First-principles data

Compound  Symmetry  Case  Theory  Remark  Substitution energy [eV]
orthorhombic SrSnO3  Pnma  Ba substituting for Sr, 1 in 8  optB88-vdW  doubtful: it includes the strain energy of another functional's geometry  0.31